Simulation summary

r2SCAN+D3(BJ) run on InB3N4 (Imm2, #44) finished: density = 3.715 g/cm^3, average nearest-neighbor distance ⟨dNN⟩ = 1.521 Å, cell parameter a = 2.681 Å, cell parameter along the b axis = 13.29 Å, c-axis length = 5.102 Å, mean bond length between the In site and its 3 nearest neighbours = 1.878 Å
DFT-PBEsol run on sodium hexafluoroscandate (Na3ScF6) (P2_1/c, #14), biaxial ε∥ = -2%, (001) plane finished: energy relative to the unstrained structure = 3.851 meV atom⁻¹, mean biaxial stress (tension positive) = -1.998 GPa